baddeleyite-type HfO2, nearest-neighbor F_O–V_O pair, first O site 4-coordinate by Hf, mean 2.20 Å, second O site 3-coordinate by Hf, mean 2.08 Å, spin-only moments 0 μB (charge -1) and 1 μB (charge -2); HSE06; mass-weighted atomic displacement between the relaxed -1 and -2 charge states: 2.50 amu^½ Å; maximum atomic displacement between charge states -1 and -2: 0.17 Å